Calculated properties

crystal, functional, remark, μ_spin(Ho) [μB], observed
hcp holmium, BLYP, 4f moments left out, 0.00, "ordered moment 10 μB (hcp, for Ho, neutron diffraction)"